Computed values

1. Fe5O2F8 (P21): r2SCAN+U E_form -2.33 eV per atom